Q: What does HSE06 hybrid DFT give for the Ge_Ni[0] defect (next to 1 Ge, 4 Ni and 5 Si) in Ni₃GeSi₂ in P2₁/m, No. 11 (24-site supercell)?
A: The density of states within about 0.4 eV of the Fermi level is 0.328 states/eV per atom.

Q: What does HISS give for YZrTiNi9 in R3m?
A: The density of states within about 0.4 eV of the Fermi level is 0.560 states/eV per atom and the energy of mixing from YZr2Ni9 and YTi2Ni9 in the R-3m structure is -2.125 meV/atom.

Q: What does HISS give for the Mg_Ti defect (13-fold site) in ZrTi₃Ru₂ in P4/mmm, No. 123 (substituted fraction x = 1/12)?
A: The density of states within about 0.4 eV of the Fermi level is 0.464 states/eV per atom.

Q: What does DFT (PBEsol) give for Bi substituting for Ti (14-fold site) in Ti2Ni in Fd-3m (1 in 16)?
A: The density of states within about 0.4 eV of the Fermi level is 1.366 states/eV per atom.

Q: What does HSE06 hybrid DFT give for the Geᵢ[0] defect in Hf₃Ge in P1, No. 1 (32-site supercell)?
A: The density of states within about 0.4 eV of the Fermi level is 0.474 states/eV per atom.

Task: estimate the r2SCAN+D3(BJ)-ATM result for Ti₅Si₃O in P6₃/mcm, No. 193.
Answer: density of states within about 0.4 eV of the Fermi level 0.495 states/eV per atom

Task: estimate the HSE03 result for Zr₅NbB₃C₂ in C2/m, No. 12.
Answer: density of states within about 0.4 eV of the Fermi level 0.300 states/eV per atom and energy of mixing from Zr5NbC5 and Zr5NbB5 in the C2/m structure -38.30 meV/atom

Task: estimate the DFT-LDA result for Fe₃CoPtNi₃ in Fmmm, No. 69.
Answer: density of states within about 0.4 eV of the Fermi level 1.085 states/eV per atom, spin polarisation near the Fermi level -25.25 % and largest spin moment on one atom 2.589 μB